Simulation summary

Rb2LiIrI4Br2 (space group C2/m) was studied in vdW-DF2, where its conduction-band effective mass equals 0.98 m_0.